First-principles data

Calculations on Cl substituting for one Si atom at a depth of 1.5 Å in Si-terminated CoSi₂(111) with r2SCAN+rVV10 on rescaled rev-vdW-DF2 geometries (remark: the same calculation in rev-vdW-DF2 missed its lab check on pure metals; the thin clean slab is slightly more stable with its upper planes slid; metastable, as the impurity lies over 1 eV lower away from the site) yield a substitution energy (Cl taken from gaseous HCl minus ½ H2, Si returned to solid Si) of 3.48 eV and a segregation energy (from the like site 6.1 Å deep, negative if this site is favored) of -0.10 eV.
With harmonic transition-state theory on rev-vdW-DF2, we obtain for the reaction COOH* → CO2* + H* on N-terminated ε-TaN(10-11) (remark: this method missed its lab check on barriers) a log10 of the forward rate constant in s⁻¹ (200 °C) of 10.7, a log10 of the forward rate constant in s⁻¹ (300 °C) of 11.0, a log10 of the forward rate constant in s⁻¹ (400 °C) of 11.3 and a log10 of the backward rate constant in s⁻¹ (300 °C, per site at unit coverages) of 0.1.
Calculations on the bond scission of adsorbed CNH₂ that gives CNH* and H* on rhodium (111) with r2SCAN+rVV10//rev-vdW-DF2 (remark: not checked against measurements; the slab's lower magnetic state isn't used) yield a reaction energy (each species adsorbed separately) of 0.35 eV.
Calculations on SiH₂I₂ on the fluorinated β-Ga₂O₃(010) surface carrying 2.9 terminal and 8.7 bridging F atoms per nm² (coverage 0.73 per nm², reacted: split into SiH2FI (with F from the surface, on Ga) and I (on Ga), 1 I-Si bond opened) with ωB97M-V//r2SCAN+rVV10 (remark: not checked against measurements; the surface is metastable, as it has a lower form; other products may be lower) yield a reactive adsorption energy from the gas (negative if exothermic) of -2.03 eV.
Calculations on the initial uptake of tetrakis(dimethylamido)hafnium after the inhibitor butanal (100 Pa; a layer with a one-molecule gap in each cell wherever it stays) on Ru(0001) (clean) vs. a-HfO₂ (6.7 OH nm⁻²) (10 Pa precursor partial pressure) with transition-state theory on optB88-vdW//r2SCAN+rVV10 (no better than guessing on published processes) (remark: r2SCAN+rVV10 missed its lab check on sticking probabilities; first steps on ideal surfaces, not a film's selectivity; one patch of a glass that a learned potential made; the limits are for a further step that takes 1 s or no time; this approach missed its lab check on selectivity; uptake on HfO2 is rough; uptake on Ru(0001) may be too high) yield a lower limit of log10 of the uptake rate on Ru(0001) over that on HfO2 (150 °C) of -1.5, a lower limit of log10 of the uptake rate on Ru(0001) over that on HfO2 (250 °C) of -5.7, a lower limit of log10 of the uptake rate on Ru(0001) over that on HfO2 (350 °C) of -6.5, a upper limit of log10 of the uptake rate on Ru(0001) over that on HfO2 (150 °C) of 0.0, a upper limit of log10 of the uptake rate on Ru(0001) over that on HfO2 (250 °C) of 0.0 and a upper limit of log10 of the uptake rate on Ru(0001) over that on HfO2 (350 °C) of -0.8.
Calculations on the I-loss channel forming TaCl₂⁻ in DEA to gaseous TaCl₂I with PBE0-D3(BJ)//ωB97X-D3(BJ) (remark: not checked against measurements; a ground state's spin is unsure) yield a thermochemical threshold energy at 0 K of 2.00 eV.
With HSE06-D3(BJ)//r2SCAN+rVV10 with a ωB97M-V cluster correction, we obtain for the etch step (*O)3Si(CH3) + HF(g) → (*O)3SiF + CH4(g) (HF replacing CH3) on non-crystalline SiO₂ carrying 4.1 Si-CH₃ moieties per nm² (Si site with initial Si-O bond lengths of 1.61, 1.64 and 1.66 Å and Si-C of 1.84 Å, cleavage of the 1.84 Å bond, 1.45 nm² surface cell) (remark: not checked against measurements; one patch of a glass that a learned potential made; one site of one small amorphous model) an adsorption energy before reaction (negative if bound) of -0.39 eV.
With r2SCAN+rVV10//rev-vdW-DF2, we obtain for H/C49-TiSi₂(021) (atomic adlayer, Si-terminated substrate, a < c < b) (slab area 1.36 × 10⁻¹⁴ cm² per cell) (remark: not checked against measurements) a mean formation energy per adsorbate (0.7 per nm², against H2(g)) of -0.52 eV, a mean formation energy per adsorbate (2.2 per nm², against H2(g)) of -0.49 eV, a mean formation energy per adsorbate (3.7 per nm², against H2(g)) of -0.46 eV, a mean formation energy per adsorbate (11.1 per nm², against H2(g)) of -0.28 eV, a mean formation energy per adsorbate (13.3 per nm², against H2(g)) of -0.27 eV and a mean formation energy per adsorbate (14.7 per nm², against H2(g)) of -0.26 eV.